Calculated properties

When N at a subsurface interstitial site of Rh(111) (1.8 N/nm², most stable site at a depth of 2.15–4.3 Å) is calculated with rev-vdW-DF2, the height of N relative to the top atomic plane of the clean surface is -3.21 Å, the distance from the nitrogen atom to its nearest rhodium neighbor is 2.00 Å and the Bader charge on N is -0.83 e.
When atomic nitrogen on Cu(111) (2.0 N atoms per nm², energetically preferred site) is calculated with rev-vdW-DF2, the height of N relative to the top atomic plane of the clean surface is 1.11 Å, the distance from the nitrogen atom to its nearest copper neighbor is 1.84 Å and the Bader charge on N is -0.85 e.